DFT results

compound & space group & system & method & calculated electronic band gap [eV] \\
\hline
Sr$_{2}$Mn$_{4}$Si$_{3}$Ge & Amm2, #38 & P = 2 GPa & r²SCAN & 0.00 \\